{"compound": "Sc-Y-Au-Ag compound ScYAuAg", "space_group": "F-43m", "method": "HSE06", "density of states within about 0.2 eV of the Fermi level [states/eV per atom]": 0.482, "mean Fermi velocity [10⁵ m/s]": 6.157}
{"compound": "lutetium aluminum silicide LuAlSi", "space_group": "Cmcm", "method": "revTPSS", "density of states within about 0.2 eV of the Fermi level [states/eV per atom]": 0.280}
{"compound": "AgCdAlTe3", "space_group": "Cm", "method": "HSE06", "lattice constant a [Å]": 14.93, "lattice constant b [Å]": 4.453, "lattice constant c [Å]": 6.482, "density [g/cm³]": 5.389, "mean distance to the nearest neighbour [Å]": 2.676, "β of the conventional cell [°]": 115.7}
{"compound": "ScMnRhPt", "space_group": "F-43m", "method": "HSE06", "calculated band gap [eV]": 0.00}
{"compound": "potassium mercury telluride K2HgTe", "space_group": "Fm-3m", "method": "HSE06", "lattice constant a [Å]": 8.378, "density [g/cm³]": 4.590, "mean distance to the nearest neighbour [Å]": 3.628}
{"compound": "Li-Sc-Pt-Sn compound LiScPtSn", "space_group": "F-43m", "method": "rMS-RPBEl", "mean electron mass [m_e]": 1.42}
{"compound": "Ca2SeH2", "space_group": "I4/mmm", "method": "AFQMC", "cohesive energy [eV/atom]": 3.439}
{"compound": "tantalum arsenide TaAs2", "space_group": "P6_422", "method": "HSE06", "remark": "doubtful", "density of states within about 0.2 eV of the Fermi level [states/eV per atom]": 0.395}